Computed values

an O vacancy near the interface of orthorhombic HfO2(100) on amorphous SiO2, 4.5 Å into the orthorhombic HfO2 from interface 1, at a site bonded to 3 Hf by HSE06 hybrid DFT (remark: one site in one model; a nearby site is lower; a lower state of another sort isn't counted; this method missed its lab check) => thermodynamic transition level (+2/+1) with respect to the valence band maximum of orthorhombic HfO₂ 3.94 eV, (+2/+1) charge transition level relative to the o-HfO₂ CBM, measured downward 2.09 eV, thermodynamic transition level ε(+2/+1) relative to the valence band maximum of amorphous SiO₂ 4.52 eV, thermodynamic transition level (+2/+1), energy below the conduction band minimum of amorphous SiO₂ 2.95 eV